{"formula": "cleavage of the Si-N bond in Si(NH2)2(OH)-NHSiH3 (a Si3N4 model cluster) by aqueous F⁻", "case": "1 additional explicit water molecule(s), etchant 1 mol/L, associative pathway", "xc": "LC-ωPBE-D3(BJ)/SMD//B3LYP-D4", "remark": "this method missed its lab check; in ωB97M-V/SMD it lies below a neighboring minimum, so is no barrier from that side; with so few waters the separated reactants lie too high, so the etchant seems too reactive", "Gibbs energy of the third transition state relative to the separated reactants (Si-N breaks and H transfer, 25 °C) [kJ/mol]": 53.4}
{"formula": "otherwise H-covered Ge(110)", "case": "reaction Ga(CH3)2* + H* → GaCH3* + CH4(g) (elimination from an adsorbed fragment; the group's CH3 leaves with the other site's H) at two bonded surface atoms (Ge-Ga(CH3)2 and Ge-H), 1.36 nm² cell", "xc": "transition-state theory on r²SCAN+rVV10", "remark": "not checked against measurements", "log10 of the rate constant of crossing the barrier in s⁻¹ (300 °C)": -2.4, "log10 of the rate constant of crossing the barrier in s⁻¹ (400 °C)": -0.1, "log10 of the rate constant of crossing the barrier in s⁻¹ (500 °C)": 1.6}
{"formula": "cubic BAs", "sg": "F-43m, no. 216", "case": "antimony-on-boron substitution (SbB), net magnetization 0 μB (q = +2), 1 μB (q = +1)", "xc": "DFT-r2SCAN", "remark": "this method missed its lab check", "transition level above valence band (+2/+1) [eV]": 0.64, "transition level below conduction band (+2/+1) [eV]": 0.74}
{"formula": "monoclinic HfO2(010) sandwiched between TiN(001) electrodes with an excess of 3.7 O atoms/nm²", "case": "O atom (bonded to 2 Hf at 1.97 to 2.12 Å and 1 La at 2.25 Å; bonded to the added La; 4.4 Å into the monoclinic HfO2(010) from the electrode's outer plane) at La on Hf's site (2.8 Å into the monoclinic HfO2(010) from the electrode's outer plane) in a stack", "xc": "DFT-r2SCAN", "remark": "one small model of the interface", "Bader charge of O (ground state) [e]": -1.31, "gain of electrons on the atom with a core hole (in the bands within about 1 eV of the Fermi level)": 0.00}
{"formula": "AlH2I on Al-terminated Ni2Al3(10-11)", "xc": "optB88-vdW//rev-vdW-DF2", "remark": "the same calculation in rev-vdW-DF2 missed its lab check on binding energies", "harmonic free energy of adsorption at 10 Pa (200 °C) [eV]": -1.26, "harmonic free energy of adsorption at 10 Pa (300 °C) [eV]": -1.00, "harmonic free energy of adsorption at 10 Pa (400 °C) [eV]": -0.74}
{"formula": "the fourth intermediate in the aqueous cleavage of the Si-N bond of Si(NH2)F2-NHSiH3 (a cluster model of silicon nitride) by F⁻ with NH4⁺", "case": "3 further explicit waters, etchant at 1 mol/L, its parts already together, associative path; at this point: adduct", "xc": "B3LYP-D4/C-PCM", "Si-N distance (bond to the leaving group) [Å]": 1.949, "Si-O distance (new bond) [Å]": 1.711, "angle between the new bond and the bond to the leaving group [degrees]": 93}
{"formula": "the reaction Ru(CH3CH(CH2)CH3)Cl3* → Ru(CH3C(CH2)CH3)Cl3* + H* on Al/Ru-terminated RuAl(110)", "xc": "r²SCAN+rVV10//rev-vdW-DF2", "remark": "the same calculation in rev-vdW-DF2 missed its lab check; close to its periodic image, so may depend on the cell's size; the slab's lower magnetic state isn't used", "activation barrier from the adsorbed reactant [eV]": 0.57}
{"formula": "β-Ga2O3", "sg": "C2/m", "case": "S on O's site, on the O site with 3 Ga neighbours at a mean 1.91 Å, net spin 1 μB at charge +3 and 0 μB at charge +2", "xc": "DFT-HSE06", "remark": "one charge is never the lowest (negative U); such energies were too low in their lab check", "vertical emission energy if radiative (electron capture at charge +3) [eV]": 2.45}
{"formula": "amorphous 2:1:3 indium-gallium-zinc oxide", "case": "O atom (bonded to 2 In, 1 Ga and 1 Zn; 3.39 Å from the defect) at an O vacancy (charge +2; the missing O was bonded to 3 In and 1 Zn; nearest metals In at 2.3 Å, In at 2.3 Å, In at 2.4 Å, Zn at 2.8 Å and Zn at 3.3 Å)", "xc": "DFT-r2SCAN", "remark": "not checked against measurements; a learned potential made the glass; without the cell's charged background, about 0.2 eV higher per unit of positive charge; with the core hole its sign may differ", "initial-state O 1s binding-energy shift (relative to its element's mean in the defect-free film) [eV]": 0.31, "initial-state O 1s binding-energy shift (relative to the same atom without the defect) [eV]": -0.03}
{"formula": "amorphous 1:2:1 indium-gallium-zinc oxide", "case": "O atom (of those within 4 Å) whose 1s level changes most at an O vacancy holding one H (charge +1)", "xc": "DFT-r2SCAN", "remark": "such values missed their lab check; a learned potential made the glass; some sites include a lasting rearrangement of the glass", "size of the quadrupole coupling C_Q of ¹⁷O (mean over 24 sites) [MHz]": 4.55, "size of the quadrupole coupling C_Q of ¹⁷O (lowest of 24 sites) [MHz]": 1.72, "size of the quadrupole coupling C_Q of ¹⁷O (highest of 24 sites) [MHz]": 6.80, "scatter (1σ) of the size of the quadrupole coupling C_Q of ¹⁷O (over 24 sites) [MHz]": 1.62, "size of the quadrupole coupling C_Q of ¹⁷O (mean over the 5 sites where it's bonded to 2 Ga and 1 Zn) [MHz]": 5.44, "size of the quadrupole coupling C_Q of ¹⁷O (mean over the 3 sites where it's bonded to 2 In and 1 Ga) [MHz]": 5.61}
{"formula": "NiSi2", "sg": "Fm-3m, no. 225", "case": "carbon interstitial migration", "xc": "PBEsol on rescaled r²SCAN geometries", "remark": "not checked against measurements", "migration barrier for diffusion in three dimensions (without zero-point energy) [eV]": 0.49, "migration barrier for diffusion in three dimensions (with zero-point energy from r2SCAN) [eV]": 0.47}
{"formula": "indium zinc oxide (amorphous, 1 In per 2 Zn)", "case": "Zn atom (neighbours O at 1.85, 1.89 and 1.98 Å; nearest metal Zn at 2.91 Å; 2.8 Å from the defect) at interstitial H (charge +1; as a hydroxyl; nearest metals Zn at 2.3 Å, In at 2.7 Å, Zn at 2.8 Å, In at 2.9 Å and Zn at 3.0 Å)", "xc": "HSE06 on r²SCAN geometries", "remark": "such values missed their lab check; a learned potential made the glass; includes a lasting rearrangement of the glass", "quadrupole coupling C_Q of ⁶⁷Zn [MHz]": 52.2, "field-gradient asymmetry η": 0.50}
{"formula": "the reaction Ru(dmbd)(CO)3* + O* → Ru(CO)3* + CH3C(CH2)C(CH3)CH2O* on Ru(10-15)", "case": "dmbd: 2,3-dimethylbutadiene", "xc": "RPBE//rev-vdW-DF2", "remark": "the barrier may be far too high, as the path may not begin at the reactant's lowest pose", "activation barrier from the separately adsorbed reactants [eV]": 1.88}
{"formula": "W", "sg": "Im-3m, no. 229", "case": "ordered As-for-W substitution (1 per 16 W sites), W15As (Pm-3m), neutral cell, [100] uniaxial tension with lateral and shear stresses relaxed", "xc": "DFT-r2SCAN", "distance between the W-W neighbours that the load stretches most (at 12.5% tensile strain) [Å]": 3.597, "distance between the W-W neighbours that the load stretches most (at 14.2% tensile strain) [Å]": 3.642, "distance between the W-W neighbours that the load stretches most (at 15% tensile strain) [Å]": 3.671, "distance between the W-W neighbours that the load stretches most (at 16.2% tensile strain) [Å]": 3.696, "distance between the W-W neighbours that the load stretches most (at 17.5% tensile strain) [Å]": 3.724}
{"formula": "cubic Sc2O3", "sg": "Ia-3, no. 206", "case": "beryllium-on-scandium substitution (BeSc), Wyckoff 24d, CN = 6 (O), d_avg = 2.12 Å", "xc": "DD-RSH-CAM", "distance from the Be atom to its nearest neighbour, O (charge +3) [Å]": 1.59, "displacement of the Be atom from the lattice site (charge +3) [Å]": 0.87, "distance from the Be atom to its nearest neighbour, O (charge +1) [Å]": 1.64, "displacement of the Be atom from the lattice site (charge +1) [Å]": 0.68, "distance from the Be atom to its nearest neighbour, O (charge -1) [Å]": 1.59, "displacement of the Be atom from the lattice site (charge -1) [Å]": 0.83}
{"formula": "zinc-blende ZnSe", "sg": "F-43m, no. 216", "case": "gallium-on-zinc substitution (GaZn), N_defect = 1e20 cm^-3, charge state +1, free-carrier scattering omitted", "xc": "HSE06 (partly with r²SCAN force constants) + T-matrix and Boltzmann transport", "remark": "the same calculation in r2SCAN missed its lab check on dopants that give free carriers; the defect's scattering is probably a little low", "lattice thermal conductivity at 300 K (free paths limited by boundaries to 20 nm) [W/(m K)]": 3.90, "lattice thermal conductivity at 300 K (free paths limited by boundaries to 100 nm) [W/(m K)]": 7.76, "lattice thermal conductivity at 300 K (free paths limited by boundaries to 1000 nm) [W/(m K)]": 12.9}
{"formula": "Hf(HN(CH3)2)(N(CH3)2)2Cp(NH) adsorbed on Hf/N-terminated HfN(100)", "xc": "optB88-vdW//rev-vdW-DF2", "remark": "the same calculation in rev-vdW-DF2 missed its lab check; some starts fell apart, so it may be short-lived", "formation energy (against Hf(s), CH4(g), NH3(g) and H2(g)) [eV]": 4.25}
{"formula": "gas-phase ion-pair formation e⁻ + S(OH)(OtBu) → S(OtBu)⁺ (as loosely held pieces) + OH⁻ + e⁻", "xc": "B2GP-PLYP-D3(BJ)//ωB97X-D3(BJ)", "remark": "not checked against measurements", "thermochemical threshold energy at 0 K [eV]": 9.03}
{"formula": "B substituting for Si at the coincidence interface of C54 TiSi2(001) with N-terminated TiN(111)", "case": "interfacial area of 1.38 nm² per solute, 7:19 surface-cell matching, rotated 4.2°, strains of -3.1% and -3.6% applied to TiN, a the shortest and c the longest lattice axis", "xc": "DFT-PBEsol", "remark": "not checked against measurements; an idealized interface, with no sites tried inside the TiN; the solute relaxes over 1 Å off that site", "segregation energy from a substitutional site in bulk TiSi2 (negative if bound) (most stable site) [eV]": -1.42}
{"formula": "amorphous 1:1:4 indium-gallium-zinc oxide", "case": "O atom (bonded to 3 Zn; 3.13 Å from the defect) at an O vacancy with one H 3.8 Å away (charge -1; as H on metal; the missing O was bonded to 1 In, 1 Ga and 2 Zn; the metals nearest to the vacant site are Zn at 1.6 Å, In at 1.6 Å, Zn at 2.1 Å, Zn at 2.4 Å and Ga at 2.9 Å)", "xc": "LAK on r²SCAN geometries", "remark": "such values missed their lab check; a learned potential made the glass; it may ionize in a larger cell; metals trap two of the electrons, and in HSE06 such forms are almost never as stable as charge +1", "quadrupole coupling C_Q of ¹⁷O [MHz]": 3.03}
{"formula": "Al(CH3)3* → Al(CH3)2* + CH3* on Cl-precovered (7.8 nm⁻²) Al/Ir-terminated IrAl(110)", "case": "lateral cell area: 1.02 nm²", "xc": "harmonic transition-state theory on r²SCAN+rVV10//rev-vdW-DF2", "remark": "the same calculation in rev-vdW-DF2 missed its lab check on clean surfaces' barriers; the layer rearranges into a higher form than its reference, and a lower one may exist; only an estimate, as no saddle converged", "log10 of the backward rate constant in s⁻¹ (300 °C, per site at unit coverages)": 8.6}
{"formula": "cubic Y2O3", "sg": "Ia-3, no. 206", "case": "calcium–nitrogen defect pair (CaY–NO), q = +2, point group C1", "xc": "PBEsol at r²SCAN's lattice", "bond length N-O (at the defect) [Å]": 1.267}
{"formula": "a-In2O3", "case": "O atom (bonded to 4 In; 3.45 Å from the defect) at an O vacancy with one H 3.3 Å away (charge -1; as H on metal; the missing O was bonded to 3 In; the metals nearest to the vacant site are In at 1.4 Å, In at 1.9 Å, In at 2.3 Å, In at 3.1 Å and In at 3.8 Å)", "xc": "DFT-r2SCAN", "remark": "such values missed their lab check; a learned potential made the glass; metals trap two of the electrons, and in HSE06 such forms are almost never as stable as charge +1", "quadrupole coupling C_Q of ¹⁷O [MHz]": 3.67, "field-gradient asymmetry η": 0.60}
{"formula": "indium zinc oxide (amorphous, 5 In per 1 Zn)", "case": "O atom (bonded to 3 In and 1 Zn; 2.25 Å from the defect) at an O vacancy holding two H (charge 0; as two H on metals; the missing O was bonded to 2 In and 1 Zn; nearest metals Zn at 1.9 Å, In at 2.2 Å, In at 2.4 Å, Zn at 3.2 Å and In at 3.4 Å)", "xc": "DFT-r2SCAN", "remark": "such values missed their lab check; a learned potential made the glass; the structure isn't a minimum in HSE06", "quadrupole coupling C_Q of ¹⁷O [MHz]": 4.42, "field-gradient asymmetry η": 0.53}